First-principles data

| Formula | Case | Method | Remark | Result |
|---|---|---|---|---|
| aqueous Hf-O scission with H$_3$PO$_4$ as the etching species (Hf(OH)$_3$-OHf(OH)$_3$ cluster for HfO$_2$) | 2 added explicit waters, c(etchant) = 1 mol/L, via initial addition of the new group to the metal | ωB97M-V/SMD//B3LYP-D4 | this method missed its lab check; includes the metal's uptake of water; the metal may hold too few waters; forms with a further bridge, which can be much lower, were left out | free energy of the fourth intermediate referenced to the isolated reactants, bond still whole with a new group other than water on the metal, T = 25 °C -158.6 kJ mol⁻¹; G$_{rel}$ of the 5th TS (Hf-O bond scission, T = 25 °C, referenced to separated reactants) -106.7 kJ mol⁻¹; product-complex free energy at 25 °C, referenced to the free reactants -110.8 kJ mol⁻¹ |
| the aqueous cleavage of the Si-O bond of Si(OSiH3)2F-OSiH3 (a cluster model of SiO2) by water | 3 further explicit waters, in pure water, associative path | PBE0-D3(BJ)/SMD//B3LYP-D4 | this method missed its lab check | ΔG$_{IM4}$ relative to the sum of the isolated reactants (adduct, T = 25 °C) 52.6 kJ mol⁻¹ |
| the aqueous oxidation of the In-P bond of In(OH)2(H2O)-PH2 (a cluster model of InP) by H2O2 | 2 further explicit waters, etchant at 1 mol/L, multistep oxidation | ωB97M-V/SMD//B3LYP-D4 | this method missed its lab check; includes the metal's uptake of water; the metal may hold too few waters | Gibbs energy of the fourth intermediate relative to the separated reactants (with the bond whole and a new group other than water on the metal after the oxidant has split, 25 °C) -313.0 kJ/mol; G(TS5) − G(separated reactants) at 25 °C for the step with 2 H transfers -291.4 kJ mol⁻¹; Gibbs energy of the fifth intermediate relative to the separated reactants (with the bond whole and a new group other than water on the metal after the oxidant has split, 25 °C) -318.7 kJ/mol; Gibbs energy of the sixth transition state relative to the separated reactants (In-P breaks and H transfer, 25 °C) -278.4 kJ/mol; product-complex free energy at 25 °C, referenced to the free reactants -424.8 kJ mol⁻¹ |
| aqueous acid attack by H$_3$O⁺ on cluster-modeled SiO$_2$ (Si(OSiH$_3$)F$_2$-OSiH$_3$) with hydrolytic Si-O bond rupture | A-type (associative) path, +1 explicit H2O, 1 M etchant | DLPNO-CCSD(T)/CBS//B3LYP-D4 plus ωB97M-V/SMD solvation | this method missed its lab check; with so few waters the separated reactants lie too high, so the etchant seems too reactive | ΔG$_{IM4}$ relative to the sum of the isolated reactants (adduct, T = 25 °C) 92.0 kJ mol⁻¹; ΔG(INT5, adduct) at 25 °C relative to separated reactants 91.0 kJ mol⁻¹; Gibbs free energy change at 25 °C on going from the separated reactants to transition state 4 (breaking of the Si-O bond) 90.3 kJ mol⁻¹; product-complex free energy at 25 °C, referenced to the free reactants 62.8 kJ mol⁻¹ |
| the aqueous cleavage of the B-N bond of B(NH2)(OH)-NHB(NH2)2 (a cluster model of boron nitride) by water | 3 further explicit waters, in pure water, associative path | ωB97M-V/C-PCM//B3LYP-D4 | this method missed its lab check | ΔG$_{IM4}$ relative to the sum of the isolated reactants (adduct, T = 25 °C) 37.6 kJ mol⁻¹; G$_{rel}$ of the 5th TS (B-N bond scission, T = 25 °C, referenced to separated reactants) 51.4 kJ mol⁻¹; product-complex free energy at 25 °C, referenced to the free reactants -2.2 kJ mol⁻¹ |
| cleavage of the Si–O bond in the Sn silicate model cluster Si(OH)$_3$-OSn(OH)$_3$ by aqueous H$_3$PO$_4$ | 3 added explicit waters, c(etchant) = 1 mol/L, along the associative path | r²SCAN-D4/SMD//B3LYP-D4 | this method missed its lab check; includes the metal's uptake of water; the metal may hold too few waters; forms with a further bridge, which can be much lower, were left out | ΔG$_{IM4}$ relative to the sum of the isolated reactants (adduct, T = 25 °C) -9.2 kJ mol⁻¹ |
| aqueous-phase attack of the OH⁻ ion that cleaves the Si–N bond of Si(NH$_2$)(OH)$_2$-NH$_2$ (a cluster representing silicon nitride) | 3 added explicit waters, c(etchant) = 1 mol/L, along the associative path | PBE0-D3(BJ)/SMD//B3LYP-D4 | this method missed its lab check | ΔG$_{IM4}$ relative to the sum of the isolated reactants (adduct, T = 25 °C) 5.5 kJ mol⁻¹; Gibbs free energy change at 25 °C on going from the separated reactants to transition state 4 (breaking of the Si-N bond) 8.4 kJ mol⁻¹ |
| scission of the germanium–oxygen bond in Ge(OH)F$_2$-OSiH$_3$ (a molecular model for the oxide of SiGe) by H$_3$PO$_4$ in water | 3 added explicit waters, c(etchant) = 1 mol/L, along the associative path | ωB97M-V/SMD//B3LYP-D4 | this method missed its lab check | ΔG$_{IM4}$ relative to the sum of the isolated reactants (adduct, T = 25 °C) 1.1 kJ mol⁻¹; G$_{rel}$ of the 5th TS (Ge-O bond scission, T = 25 °C, referenced to separated reactants) 15.1 kJ mol⁻¹; product-complex free energy at 25 °C, referenced to the free reactants 5.4 kJ mol⁻¹ |
| aqueous Si–N bond cleavage in Si(NH$_2$)$_3$-NH$_2$ (Si3N4 cluster model) by H2O with the assistance of H$_3$PO$_4$ | 3 added explicit waters, c(etchant) = 1 mol/L, along the associative path | LC-ωPBE-D3(BJ)/SMD//B3LYP-D4 | this method missed its lab check | ΔG$_{IM4}$ relative to the sum of the isolated reactants (adduct, T = 25 °C) -83.5 kJ mol⁻¹ |